Calculated properties

Zr<sub>2</sub>SrN<sub>2</sub>I<sub>4</sub> (P2<sub>1</sub>/m, monoclinic)
functional: r²SCAN+rVV10
D<sub>calc</sub>: 4.86 g/cc
decomposition energy (negative if stable): 48 meV/atom
cohesion energy: 4.97 eV atom⁻¹

Pd-Ga-Sn compound Pd<sub>2</sub>GaSn (P2<sub>1</sub>, monoclinic)
functional: r²SCAN
D<sub>calc</sub>: 9.98 g/cc
decomposition energy (negative if stable): 88 meV/atom
cohesion energy: 4.07 eV atom⁻¹
DOS at E<sub>F</sub>: 0.34 per eV per atom